At the hybrid DFT (HSE06) level, orthorhombic intermetallic Ta4Nb2V in Cmmm shows a volume of 17.6 Å³ per atom.